## gallium nitride, N-site vacancy complexed with Sc on the Ga site, charge +2, spin 1/2, about Cs symmetry, nucleus: Ga with 3 N at 1.88 to 1.89 Å, 3.35 Å from the atom with the most spin
DD-PBE0 on HSE06 geometries results
remark: the isotropic part lacks core polarization
Fermi contact term for ⁶⁹Ga: -37.1 MHz
axial hyperfine coupling constant b of ⁶⁹Ga (with A∥ = a + 2b): 18.8 MHz